First-principles data

| Formula | Case | Functional | Remark | Thermochemical threshold energy at 0 K [eV] |
|---|---|---|---|---|
| the gas-phase dissociative electron attachment e⁻ + HCNH → NH + CH⁻ | parent molecule: iminomethyl radical | CCSD(T)//ωB97X-D3(BJ) | not checked against measurements | 5.70 |
| gas-phase dissociative ionization e⁻ + B(vinyl)2 → B(vinyl)⁺ + C2H3 + 2 e⁻ | - | B2GP-PLYP-D3(BJ)//ωB97X-D3(BJ) | not checked against measurements; spin-contaminated | 12.43 |
| Zn(NSi2H6)⁺ + Cl + 2e⁻ channel in electron ionization of gaseous ZnCl(NSi2H6) | - | B2GP-PLYP-D3(BJ)//ωB97X-D3(BJ) | not checked against measurements | 12.57 |
| gas-phase dissociative attachment (e + WCl(NH2) → NH2⁻ + WCl) | - | r²SCAN-D4//ωB97X-D3(BJ) | not checked against measurements; a ground state's spin is unsure | 3.55 |
| gas-phase EI fragmentation pathway RuF3Cl + e⁻ → RuF2Cl + F⁺ + 2e⁻ | - | ωB97M-V//ωB97X-D3(BJ) | not checked against measurements; a ground state's spin is unsure | 20.40 |
| gas-phase EI fragmentation pathway GaOF + e⁻ → GaF + O⁺ + 2e⁻ | - | B2GP-PLYP-D3(BJ)//ωB97X-D3(BJ) | not checked against measurements | 16.54 |
| the gas-phase dissociative ionization e⁻ + C2Cl4 → CCl2CCl + Cl⁺ + 2 e⁻ | parent molecule: tetrachloroethylene | ωB97M-V//ωB97X-D3(BJ) | - | 16.84 |
| the gas-phase dissociative ionization e⁻ + WO2Cl → WO2⁺ + Cl + 2 e⁻ | - | PBE0-D3(BJ)//ωB97X-D3(BJ) | not checked against measurements | 13.61 |
| gas-phase dissociative ionization e⁻ + Ta(O)H(OiPr)2 → TaO(OiPr)2⁺ + H + 2 e⁻ | - | ωB97M-V//ωB97X-D3(BJ) | not checked against measurements | 10.55 |
| dissociative attachment process e + SrCl2 → Cl + SrCl⁻ in the gas phase | - | r²SCAN-D4//ωB97X-D3(BJ) | not checked against measurements | 3.92 |
| gas-phase ion-pair formation e⁻ + AlMe(nBu) → AlMe⁺ + nBu⁻ + e⁻ | - | PBE0-D3(BJ)//ωB97X-D3(BJ) | not checked against measurements | 9.58 |
| SnCl2I⁺ + I + 2e⁻ channel in electron ionization of gaseous SnCl2I2 | - | ωB97M-V//ωB97X-D3(BJ) | not checked against measurements | 10.58 |
| gas-phase dissociative ionization e⁻ + SiH3(CH2Ph) → SiH3 + CH2Ph⁺ + 2 e⁻ | - | ωB97M-V//ωB97X-D3(BJ) | not checked against measurements | 10.42 |
| GaH2(C2H4)⁺ + H + 2e⁻ channel in electron ionization of gaseous GaH3(C2H4) | - | CCSD(T)//ωB97X-D3(BJ) | not checked against measurements | 9.57 |
| the gas-phase dissociative electron attachment e⁻ + Hf(O)H → HfH⁻ + O | - | PBE0-D3(BJ)//ωB97X-D3(BJ) | not checked against measurements | 7.37 |
| CoF2⁺ + Cl + 2e⁻ channel in electron ionization of gaseous CoF2Cl | - | PBE0-D3(BJ)//ωB97X-D3(BJ) | not checked against measurements | 13.09 |